Computed values

AlBN2 (No. 155) by LDA → atomic volume 10 Å^3/atom
Ge2Y2Te5 (No. 164) by HSE06@PBE → theoretical lowest direct bandgap 1.332 eV
ScInN2 (Pm) by LDA (VWN) → hole effective mass (harmonic mean over directions) 0.580 m_e
NbGe2 (I4/mmm), at 9 GPa by PET-OMat-S (machine-learned potential) → atomic volume 16 Å^3/atom
BaSrHf2O6 (No. 44), +3.38% shear strain between [100] and [010] by PBEsol (remark: doubtful) → hole effective mass (harmonic mean over directions) 2.558 m_e
ilmenite-type ZnTiO3 (No. 148) by PBEsol → atomic volume 10 Å^3/atom
CSi3 (No. 6) by PET-OMAD-S (machine-learned potential) → E_f 0.2 eV atom⁻¹
La4FeCoO8 (Cmmm) by PBE+U → net magnetic moment μ 0.2 μB/atom
NbWTe3S, 2D sheet by HSE03 → theoretical E_g 0.0 eV
MgGa2GeN4 (No. 25), +1% biaxial strain in the (001) plane by PET-MAD-S 1.6 (machine-learned potential) → strain energy 1.654 meV atom⁻¹, average in-plane normal stress (+ tensile, − compressive) 2.238 GPa
zinc-blende AlAs, -2.4% uniaxial strain along [001] by PBE → volumetric mass density 3.624 g/cm3, mean distance to the closest neighbouring atom 2.476 Å, shortest As nearest-neighbour distance 2.476 Å, distance from As to its farthest first-shell neighbor 2.476 Å, strain averaged over the two transverse directions 0.797 % [expt.: unstrained AlAs (cubic, F-43m): density = 3.76 g/cm³ (300 K)]
SnHfO4 (No. 30) by PBEsol → E_f -2.7 eV atom⁻¹
TiSnS4, 2D sheet, on the lattice of ZrSnS4 by RPBE → electron affinity 6.3 eV
CdTe (No. 186) by PBEsol → E_f -0.4 eV atom⁻¹ [expt.: CdTe (zincblende, F-43m): formation enthalpy = -22.1 kcal/mol]
Mn3GeC (Pm-3m) by PBE → density of states within about 0.2 eV of the Fermi energy 0.674 states/eV per atom, spin polarisation in the vicinity of the Fermi level -35.44 %, maximum local spin moment 1.012 μB
Zn2GaAl3O8 (No. 8) by MACE-MPA-0+D3(BJ) (machine-learned potential) → E_f -2.5 eV atom⁻¹
La2Rh3Ni2B4 (Fmmm) by PBE → atomic volume 14 Å^3/atom
Ta (Im-3m) by r2SCAN → bulk modulus K 202 GPa [expt.: bulk modulus = 194 GPa (isothermal, pressure derivative fixed from ultrasonics, diamond anvil cell XRD)]
Cd3SSeTe (No. 156) by Stillinger-Weber (force field) (remark: without LO-TO splitting) → maximum zone-center phonon frequency (no LO-TO splitting) 350 cm-1
CO2 (No. 96) by PBE → theoretical lowest direct bandgap 6.776 eV
VB (Cmcm), on the lattice of MoB by r2SCAN → mean distance to the closest neighbouring atom 2.085 Å, mean V-site bond distance (CN = 7) 2.358 Å
Ga3Al3As5Sb (P3m1), +2% biaxial strain in the (0001) plane by r2SCAN → min. optical phonon freq. at Γ (imag. as negative) 39.47 cm-1
Hf5MoCN5 (No. 156), at 8 GPa by PBEsol → theoretical E_g 0.0 eV
Ga3PAs2 (No. 25) by WC → energy per atom referenced to the Pmn21 atomic arrangement 0.391 meV atom⁻¹